Calculated properties

With SevenNet-l3i5 (machine-learned potential), we obtain for tetragonal RuMoTi (P4/nmm, tetragonal) a bulk modulus of 217 GPa.
Calculations on AgAuCuVTe4 (P222) with HISS yield a bulk modulus of 24 GPa.